Simulation summary

Formula  Symmetry  System  Method  Result
SrNbO3  R-3c  -  r²SCAN  a 5.710 Å; cell parameter along the c axis 13.92 Å
ordered Sn0.4Ge0.2Si0.4  Imm2  In substituting for Si (In_Si) (site 4 of 4), 25% In substitution  r²SCAN  a 4.282 Å; b lattice parameter 4.145 Å; cell parameter along the c axis 31.26 Å; average nearest-neighbor distance at the 4-coordinate dopant site 2.748 Å; relative change in volume per atom 5.917 %
TiMoGe4  C2/m  Zr substituting for Ti (Zr_Ti), site fraction 1/6  r²SCAN  a 9.032 Å; b lattice parameter 3.321 Å; cell parameter along the c axis 6.755 Å; average nearest-neighbor distance at the 10-coordinate dopant site 2.813 Å; relative change in volume per atom 1.336 %
SrMg11Ni  C2/m  -  r²SCAN  a 5.691 Å; b lattice parameter 14.43 Å; cell parameter along the c axis 7.766 Å
Fe3Co4Ni5  P2/m  Cu substituting for Ni (Cu_Ni) (site 1 of 3), site fraction 1/10  r²SCAN  a 4.964 Å; b lattice parameter 3.557 Å; cell parameter along the c axis 7.764 Å; average nearest-neighbor distance at the 12-coordinate dopant site 2.502 Å; relative change in volume per atom 0.458 %
KCuFCl2  I4/mcm  Se substituting for Cl (Se_Cl), site fraction 1/12  r²SCAN  a 7.109 Å; cell parameter along the c axis 7.871 Å; average distance from the dopant site to its nearest neighbor 2.345 Å; relative change in volume per atom 0.239 %
CdSn5Te6  C2/m  Sb substituting for Sn (Sb_Sn) (site 1 of 3), site fraction 1/15  r²SCAN  a 7.763 Å; b lattice parameter 13.37 Å; cell parameter along the c axis 7.743 Å; average nearest-neighbor distance at the 6-coordinate dopant site 3.140 Å; relative change in volume per atom 0.026 %
NiSnSb  R-3m  -  GGA-PBEsol  a 4.475 Å; cell parameter along the c axis 21.19 Å